Simulation summary

Calculations on gaseous CoCl2(NMe3) (name: dichloro(trimethylamine)cobalt) with ωB97M-V//ωB97X-D3(BJ) yield a Co 3d share of the orbital emptied by vertical ionization of 80 %, a Cl 3p share of the orbital emptied by vertical ionization of 13 %, a Co 4s share of the orbital emptied by vertical ionization of 5 % and a root-mean-square radius of the orbital emptied by vertical ionization of 1.2 Å.